Simulation summary

crystal; case; functional; remark; result
the reaction Hf(NH)Cl* → HfCl* + NH* on Hf/N-terminated HfN(100); -; r2SCAN+rVV10//rev-vdW-DF2; this method puts whole depositions too far uphill; reaction energy for separately adsorbed reactants and products 2.31 eV
H loss from adsorbed CH3OH to give CH2OH* and H* on Ru(10-15) after preadsorption of 1.8 C5H5 per nm²; 1.69 nm² cell; rev-vdW-DF2; not checked against measurements; reaction energy for separately adsorbed reactants and products -0.29 eV
surface reaction between adsorbed Ir(acac)3 and O yielding Ir(acac)2* and CH3C(O)2CHC(CH3)O* at Ir(100); acac: acetylacetonate; optB88-vdW//rev-vdW-DF2; this method puts whole depositions too far uphill; reaction energy for separately adsorbed reactants and products -1.70 eV
bare Nb(110); reaction H2 → H* + H* (dissociative adsorption), 1.23 nm² cell; rev-vdW-DF2//r2SCAN+rVV10; not checked against measurements; "energy change on going from the separated reactants to the product -1.69 eV; energy of reaction from isolated reactants to product, at the best site identified -1.80 eV"
bond-breaking step that turns adsorbed CCHCHCHC into adsorbed CCHCHCC plus hydrogen adatom on Al/Ru-terminated RuAl(110); -; optB88-vdW//rev-vdW-DF2; not checked against measurements; reaction energy for separately adsorbed reactants and products 0.42 eV
Ge(100)-(2×1), with one I on each dimer atom; etch step (*Ge)2(*GeI)GeI + I(g) → (*Ge)2GeI2 + *GeI• (I• breaking the Ge-Ge dimer bond), 1.28 nm² cell; HSE06-D3(BJ)//r2SCAN+rVV10; "not checked against measurements; a ligand bridges two atoms, which the equation doesn't show; other bonds change too; the product isn't quite the equation's; without the halogen atom's spin-orbit coupling"; energy change from the separated reactants to the product -0.33 eV
amorphous Si3N4 with NH2 and NH surface densities of 4.3 and 4.3 nm⁻²; etch step (*N)3SiF + HCl(g) → (*N)2SiClF + *NH (HCl breaking the Si-N back bond), at the Si that starts bonded to F at 1.60, N at 1.73, N at 1.76 and N at 1.78 Å, whose 1.73 Å bond breaks, 1.16 nm² cell; rev-vdW-DF2//r2SCAN+rVV10; "not checked against measurements; one patch of a glass that a learned potential made; one site of one small amorphous model; the surface is metastable, as it has a lower form"; ΔE_r for the best of the sites examined (separated reactants to product) -1.26 eV
decomposition of adsorbed SiH3CH3 to adsorbed SiH2CH3 and adsorbed H on silicon-terminated C54 TiSi2(111) with 5.9 preadsorbed iodine atoms per square nanometer; 1.36 nm² cell; RPBE//rev-vdW-DF2; "not checked against measurements; the surface itself rearranges; the layer has a lower arrangement that the search missed"; reaction energy for separately adsorbed reactants and products 0.76 eV